Simulation summary

Compound	Symmetry	System	Functional	Result
HfTiO₄	P2₁2₁2, #18	under biaxial strain of -3% in the (001) plane, other dimensions fixed	PET-OMat-S (machine-learned potential)	strain energy 32.00 meV per atom; direction-averaged in-plane stress σip (positive for tension) -15.81 GPa
CaRu2PAs	I4mm	-	MACE-MPA-0 (machine-learned potential)	formation energy from the elements -0.80 eV atom⁻¹
ZrSiN₂O	Cm, #8	-	hybrid DFT (HSE06)	computed band gap 4.13 eV
PtCu₆	R-3m, #166	-3% isotropic strain within the (0001) plane	DFT (r2SCAN)	electronic DOS in a window of about ±0.2 eV centered on the Fermi energy 0.302 states/eV per atom; direction-averaged in-plane stress σip (positive for tension) -12.41 GPa